We ran HSE06 on C₁₂H₁₇AlK₄O₁₈ (space group #2) and found that its calculated band gap is 6.18 eV.
When PuGeON (space group Pmmn) is calculated with HSE06, the calculated band gap is 0.29 eV.